First-principles data

We ran r²SCAN+rVV10 with HSE06 band edges on a film of trigonal SiO2 (01-11) on sillenite Bi12GeO20 (100) (remark: this method missed its lab check) and found that its barrier height for electrons going from Bi12GeO20 to SiO2 is 3.28 eV. When Pt2PdW (space group P4/mmm) is calculated with r²SCAN, the electric field gradient V_zz at Pt is -0.79 ×10²¹ V/m² and the quadrupole asymmetry parameter for platinum is 0.00. When a manganese-for-lithium substitution (MnLi) in ReBa2LiN4 (space group P21/m) (in the growth that favours it most) is calculated with r²SCAN with HSE06 band edges (remark: further charges may be stable), the defect formation energy at mid-gap is -0.66 eV. When IrEuKH6 (space group F-43m) (at 300 K) is calculated with r²SCAN, the lattice thermal conductivity κ_L is 6.1 W/m-K, the lattice thermal conductivity without isotope scattering is 6.2 W/m-K, the phonon thermal conductivity for a grain size of 100 nm is 3.7 W/m-K, the lattice thermal diffusivity α_L is 3.8 mm²/s and the heat-capacity-weighted anharmonic linewidth-to-frequency ratio in percent is 1.7. We ran r²SCAN+rVV10 with HSE06 band edges on a film of rhombohedral RbIO3 (11-20) on rhombohedral BiAlO3 (11-20) (remark: this method missed its lab check) and found that its barrier height for electrons going from BiAlO3 to RbIO3 is -0.37 eV. We ran HSE06 on BiCa4Se2 (space group Cmcm) and found that its theoretical E_g^dir is 0.89 eV and its theoretical E_g (with SOC) is 0.62 eV. When RhFeZrSi2 (space group I-4m2) is calculated with r²SCAN + spin-orbit coupling, the magnetic anisotropy energy density is 0.54 MJ/m³. We ran r²SCAN+rVV10 on NaLi2NpI6 (space group R3) and found that its energy above the ground-state hull is 34 meV per atom. When holes in Na2MgPb (space group P63/mmc) is calculated with r²SCAN + spin-orbit coupling (remark: The undoped crystal's own electrons and holes change the coefficient by 10 μV/K or more up to 10²⁰ per cm³ at 300 K, up to 10²⁰ at 600 K and up to 10²⁰ at 900 K, and the second set's often at heavier doping and lower temperature too. Those values, of which some even have their sign reversed, hang on the overlap, and on giving electrons and holes the same relaxation time. r2SCAN can close a real gap. HSE06 gives these bands no gap), the absolute Seebeck coefficient S(T = 300 K) at doping level N = 1e+19 cm⁻³ is 1 uV/K and the absolute Seebeck coefficient S(T = 300 K) at doping level N = 1e+20 cm⁻³ is 4 uV/K. When Pt7Sn (space group Fm-3m) is calculated with r²SCAN, the energy of the lowest-lying plasmon is 23.74 eV. We ran HSE06 + spin-orbit coupling on In2Sr3P4 (space group Pnnm) and found that its S (undoped, 600 K) is -475 uV/K. We ran r²SCAN on ReNaO4 (space group I41/a) (at 300 K) and found that its percentage contribution of tunneling to thermal conductivity is 24. When Ir-193 Moessbauer spectrometry of Sn4Ir2Sr3 (space group C2/m) is calculated with r²SCAN, the Ir quadrupole splitting is 1.50 mm/s, the electric field gradient V_zz at Ir is 9.14 ×10²¹ V/m² and the quadrupole asymmetry parameter for iridium is 0.63. When O vacancy in TbTaO4 (space group C2/c) (site 8f at 0.24 0.47 0.21) is calculated with HSE06 (remark: 4f levels left out), the ε(-1/-2) − E_v is 5.60 eV and the E_c − ε(-1/-2) is 0.11 eV. We ran r²SCAN on SnAl2Au2 (space group P63/mmc) and found that its electric field gradient V_zz at Au is -1.30 ×10²¹ V/m², its quadrupole asymmetry parameter for gold is 0.00, its Au quadrupolar coupling magnitude is 17.2 MHz and its maximum gold nuclear quadrupole resonance (NQR) frequency is 8.59 MHz. When Sc2TeS2 (space group Immm) is calculated with r²SCAN+rVV10, the V(300 K) is 25.06 Å3/atom, the density ρ at T = 300 K is 3.73 g/cc, the static-lattice bulk modulus is 54 GPa, the modulus of hydrostatic compression at a temperature of 0 K is 54 GPa, the modulus of hydrostatic compression at a temperature of 300 K is 53 GPa and the heat capacity at constant pressure (T = 300 K) is 115.0 J/(mol K). When a tellurium-on-selenium antisite (TeSe) in ordered GeTe0.875Se0.125 (space group R3m) (in the growth that favours it most) is calculated with r²SCAN+rVV10 with HSE06 band edges (remark: Its formation energy is below zero at every Fermi level, so either the crystal takes up this defect in bulk, or a competing phase that would limit it isn't listed), the defect formation energy of the 0 charge state for E_F at the valence band edge is -0.11 eV. We ran HSE06 + spin-orbit coupling on hole-type charge carriers in CuAg2SbS4 (space group I-42m) and found that its absolute Seebeck coefficient S(T = 600 K) at doping level N = 1e+18 cm⁻³ is 632 uV/K, its absolute Seebeck coefficient S(T = 600 K) at doping level N = 1e+19 cm⁻³ is 441 uV/K, its absolute Seebeck coefficient S(T = 600 K) at doping level N = 1e+20 cm⁻³ is 251 uV/K and its absolute Seebeck coefficient S(T = 600 K) at doping level N = 1e+21 cm⁻³ is 111 uV/K. We ran r²SCAN+rVV10 on AuBa2Si (space group R3m) and found that its total magnetic moment per atom is 0.00 μB per atom. When IrPuCsO6 (space group C2/m) is calculated with r²SCAN+U, the Ir quadrupolar coupling magnitude is 282 MHz and the maximum iridium nuclear quadrupole resonance (NQR) frequency is 143 MHz. We ran r²SCAN on the AlGaN2 (10-10)–NbN interface and found that its interface energy is 0.86 J m-2. When the H-terminated diamond (001)–WB2 interface is calculated with r²SCAN, the interface energy is 1.75 J m-2. We ran r²SCAN on AuNiHf (space group Cmcm) and found that its electric field gradient V_zz at Hf is -1.72 ×10²¹ V/m², its quadrupole asymmetry parameter for hafnium is 0.28, its Hf quadrupolar coupling magnitude is 140 MHz and its maximum hafnium nuclear quadrupole resonance (NQR) frequency is 29.8 MHz. When AuY2Si (space group Amm2) is calculated with r²SCAN, the electric field gradient V_zz at Au is 13.3 ×10²¹ V/m², the quadrupole asymmetry parameter for gold is 0.78, the Au quadrupolar coupling magnitude is 176 MHz and the maximum gold nuclear quadrupole resonance (NQR) frequency is 96.5 MHz. We ran r²SCAN+rVV10 on BaBr3 (space group P21/m) and found that its fraction of daylight transmitted by a 10-nm-thick film is 82 %. We ran r²SCAN+rVV10 on NpBeBa2Se5 (space group Cmc21) and found that its energy above the ground-state hull is 31 meV per atom. When a film of cubic PbTe (100) on rhombohedral YOF (0001) is calculated with r²SCAN+rVV10 with HSE06 band edges (remark: this method missed its lab check), the barrier height for electrons going from YOF to PbTe is -3.50 eV. We ran HSE06 + spin-orbit coupling on hole-type charge carriers in InYBa2O5 (space group Cmc21) (remark: The holes are so heavy that they may hop rather than move in bands, which the calculation assumes) and found that its maximum power factor per unit relaxation time (PF/τ) at 300 K is 5.3 ×10¹⁰ W/(m K² s). We ran r²SCAN on Ir-193 Moessbauer spectrometry of IrCs3F7 (space group P4/mbm) and found that its Ir quadrupole splitting is -6.98 mm/s, its electric field gradient V_zz at Ir is -45.2 ×10²¹ V/m² and its quadrupole asymmetry parameter for iridium is 0.06. We ran r²SCAN+rVV10 with HSE06 band edges on monolayer BiOCl on NbN(100) (remark: this method failed a lab check: a barrier's change between two contacts, against spectra) and found that its electron injection barrier is -0.735 eV. When hole-type charge carriers in InIrRuTi (space group F-43m) is calculated with HSE06 + spin-orbit coupling, the maximum power factor per unit relaxation time (PF/τ) at 300 K is 6.4 ×10¹⁰ W/(m K² s), the maximum power factor per unit relaxation time (PF/τ) at 600 K is 17 ×10¹⁰ W/(m K² s) and the maximum power factor per unit relaxation time (PF/τ) at 900 K is 30 ×10¹⁰ W/(m K² s). When NpSm3Cs3S8 (space group R-3m) is calculated with r²SCAN+rVV10, the magnitude of the Np spin magnetic moment with spin-orbit coupling, excluding 4f moments is 2.78 μB.